Simulation summary

compound & space group & theory & result \\
\hline
orthorhombic RuAgO$_3$ & Pmmm, No. 47 & r2SCAN & principal component of the electric field gradient at the silver site 12.5 ×10²¹ V/m²; EFG asymmetry parameter η at the Ag site 0.67; principal component of the electric field gradient at the ruthenium site -1.01 ×10²¹ V/m²; EFG asymmetry parameter η at the Ru site 0.48; absolute value of the nuclear quadrupole coupling constant of ruthenium 11.3 MHz; frequency of the uppermost Ru NQR line 3.25 MHz \\
tetragonal PdFe$_4$Zr$_5$ & P4/mmm, No. 123 & r2SCAN & principal component of the electric field gradient at the palladium site -6.01 ×10²¹ V/m²; EFG asymmetry parameter η at the Pd site 0.00; absolute value of the nuclear quadrupole coupling constant of palladium 95.9 MHz; frequency of the uppermost Pd NQR line 28.8 MHz \\
tetragonal Al$_2$Ir$_2$CrTi$_2$Mg & P$\bar{4}$m2, No. 115 & r2SCAN & principal component of the electric field gradient at the magnesium site 0.25 ×10²¹ V/m²; EFG asymmetry parameter η at the Mg site 0.13; absolute value of the nuclear quadrupole coupling constant of magnesium 1.20 MHz; frequency of the uppermost Mg NQR line 0.359 MHz; principal component of the electric field gradient at the titanium site -2.47 ×10²¹ V/m²; EFG asymmetry parameter η at the Ti site 0.73 \\
V2Se9 & C2/c & r2SCAN+rVV10 & principal component of the electric field gradient at the vanadium site 3.28 ×10²¹ V/m²; EFG asymmetry parameter η at the V site 0.73; absolute value of the nuclear quadrupole coupling constant of vanadium 4.13 MHz; frequency of the uppermost V NQR line 0.834 MHz \\
Ti3AsTe3 & P63/m & r2SCAN+rVV10 & principal component of the electric field gradient at the titanium site -3.22 ×10²¹ V/m²; EFG asymmetry parameter η at the Ti site 0.46; absolute value of the nuclear quadrupole coupling constant of titanium 19.2 MHz; frequency of the uppermost Ti NQR line 4.03 MHz; principal component of the electric field gradient at the arsenic site 1.02 ×10²¹ V/m²; EFG asymmetry parameter η at the As site 0.48 \\
tetragonal Al$_2$CS & P$\bar{4}$m2, No. 115 & r2SCAN & principal component of the electric field gradient at the sulfur site 4.33 ×10²¹ V/m²; EFG asymmetry parameter η at the S site 0.00; absolute value of the nuclear quadrupole coupling constant of sulfur 7.27 MHz; frequency of the uppermost S NQR line 3.63 MHz \\
orthorhombic Pd$_6$WNb & Pmm2, No. 25 & r2SCAN & principal component of the electric field gradient at the niobium site 5.07 ×10²¹ V/m²; EFG asymmetry parameter η at the Nb site 0.23; absolute value of the nuclear quadrupole coupling constant of niobium 39.3 MHz; frequency of the uppermost Nb NQR line 6.52 MHz; principal component of the electric field gradient at the tungsten site 8.11 ×10²¹ V/m²; EFG asymmetry parameter η at the W site 0.51 \\
C12H36AlCl3O6S6 & R-3 & r2SCAN+rVV10 & principal component of the electric field gradient at the aluminum site 0.048 ×10²¹ V/m²; EFG asymmetry parameter η at the Al site 0.00; absolute value of the nuclear quadrupole coupling constant of aluminum 0.172 MHz; frequency of the uppermost Al NQR line 0.052 MHz; principal component of the electric field gradient at the oxygen site 17.3 ×10²¹ V/m²; EFG asymmetry parameter η at the O site 0.11 \\